First-principles data

When tetragonal Al$_{3}$RuNi$_{2}$ (No. 123) is calculated with r2SCAN, the CIE L* is 76, the CIELAB red-green coordinate a* is 1, the CIELAB b* (+ yellow, − blue) is 4 and the colour coordinate C* (CIELAB) is 4.
When monoclinic Y$_{4}$SiPS$_{2}$ (No. 10) is calculated with r2SCAN, the CIE L* is 62, the CIELAB red-green coordinate a* is 1, the CIELAB b* (+ yellow, − blue) is 2 and the colour coordinate C* (CIELAB) is 2.